We ran DFT-LDA on trigonal ordered W0.5Mo0.5Se0.5TeS0.5 [P3m1] (+1.5% biaxial strain in the (0001) plane) and found that its hole conductivity effective mass (directional harmonic mean) is 0.961 mₑ.

When orthorhombic barium titanate [C222_1] (+1.5% uniaxial strain along [001]) is calculated with WC, the hole conductivity effective mass (directional harmonic mean) is 1.802 mₑ.

We ran DFT (PBEsol) on monoclinic ordered Sc0.5In0.125Al0.375N [C2/m] and found that its hole conductivity effective mass (directional harmonic mean) is 0.449 mₑ.

We ran DFT (PBE) on monoclinic GaB4P5 [Cm] (+2.4% shear strain between [001] and [010]) (remark: doubtful) and found that its hole conductivity effective mass (directional harmonic mean) is 0.316 mₑ.

We ran r2SCAN meta-GGA on monoclinic Tl2Y2S3O [Pm] (on the lattice of K2Y2S3O) and found that its hole conductivity effective mass (directional harmonic mean) is 0.459 mₑ.

We ran PBE+D3 on InGa3Al2N6 [Cm] and found that its hole conductivity effective mass (directional harmonic mean) is 0.544 mₑ.

When trigonal MgHg2PbS4 [P3m1] is calculated with PBE+D3, the hole conductivity effective mass (directional harmonic mean) is 0.321 mₑ.

When tetragonal LiMn2InTe4 [I-42m] is calculated with DFT (PBEsol), the hole conductivity effective mass (directional harmonic mean) is 1.285 mₑ and the highest spin magnetic moment among all atomic sites is 4.438 μ_B.